Simulation summary

Task: estimate the BLYP result for MnCd7SeTe7 [Pmm2].
Answer: magnetization M 0.31 μB/atom